Computed values

r2SCAN+rVV10 gives Mn$_2$IrPd [C2/m] a net moment of 0.00 μB/atom.